Calculated properties

revPBE gives Zr3Cu (space group #221) (-1% uniaxial strain along [111]) a D(E) averaged from about 0.2 eV below to about 0.2 eV above EF of 1.290 states/eV per atom, a ⟨vF⟩ of 2.753 10⁵ m/s, a strain energy per atom of 0.543 meV per atom and a uniaxial normal stress (compression negative) of -0.831 GPa.

SCAN predicts that ordered Al0.5In1.5NAs (space group #6) has a D(E) averaged from about 0.2 eV below to about 0.2 eV above EF of 0.103 states/eV per atom.

r2SCAN+D3(BJ) gives Sr2CuO2I2 (space group #139) (-2.4% uniaxial strain along [110]) (remark: doubtful) a D(E) averaged from about 0.2 eV below to about 0.2 eV above EF of 0.126 states/eV per atom.

DFT (PBE) predicts that NbMoRu2 (space group #123) (+0.75% biaxial strain in the (100) plane) has a D(E) averaged from about 0.2 eV below to about 0.2 eV above EF of 1.116 states/eV per atom.

DFT (r2SCAN) gives niobium-tin (Nb3Sn) (space group #221) (+3.6% shear strain between [001] and [110]) a D(E) averaged from about 0.2 eV below to about 0.2 eV above EF of 0.934 states/eV per atom, a strain energy per atom of 6.104 meV per atom and a shear stress of 3.066 GPa.

r2SCAN+rVV10 gives SbBN2 (space group #187) a D(E) averaged from about 0.2 eV below to about 0.2 eV above EF of 0.435 states/eV per atom and a ⟨vF⟩ of 4.312 10⁵ m/s.

DFT (r2SCAN) predicts that Pd6AlBi (space group #123) (-1.5% uniaxial strain along [001]) (remark: doubtful) has a D(E) averaged from about 0.2 eV below to about 0.2 eV above EF of 0.273 states/eV per atom.

DFT (PBE) gives CoTi (space group #221) (on the lattice of CoFe) (remark: doubtful) a D(E) averaged from about 0.2 eV below to about 0.2 eV above EF of 1.089 states/eV per atom, a near-EF spin polarization of 6.66 % and a largest on-site spin moment of 0.560 Bohr magnetons.

DFT (LDA) gives Al4NbRu5 (space group P4/m) (+1.5% shear strain between [110] and [001]) a D(E) averaged from about 0.2 eV below to about 0.2 eV above EF of 0.569 states/eV per atom.

RPBE gives TiVGe4 (space group F222) (-2.4% biaxial strain in the (001) plane, other dimensions held) a D(E) averaged from about 0.2 eV below to about 0.2 eV above EF of 0.369 states/eV per atom.

DFT (PBEsol) gives cubic Laves phase MgCu2 (at 20 GPa) a D(E) averaged from about 0.2 eV below to about 0.2 eV above EF of 0.404 states/eV per atom and a melting temperature Tm of 1527 K. Experimentally, MgCu2 (Fd-3m) at ambient pressure has a melting point of 800 °C, or 1073 K (cooling curves).

DFT (r2SCAN) predicts that Na2CrFeF6 (space group #12) (-2% biaxial strain in the (001) plane) has a D(E) averaged from about 0.2 eV below to about 0.2 eV above EF of 0.303 states/eV per atom, a near-EF spin polarization of 1.71 % and a largest on-site spin moment of 3.377 Bohr magnetons.